Calculated properties

A Tc substitutional on Si (TcSi) in 4H-SiC (4H phase, q = -1, Si lattice site with 4 Si–C distances of 1.89–1.90 Å) was studied in r2SCAN (remark: such values missed their lab check), where its initial-state ΔEB(C 1s), defective minus perfect crystal, for a single atom 2.0 Å from the defect centre (lower signed value of 2 site types there) equals -0.76 eV and its average initial-state C 1s core-level shift (CLS, binding-energy scale) from pristine bulk for 3 atoms in the shell 2.0 Å from the defect center, higher in value of the shell's 2 environments equals -0.58 eV.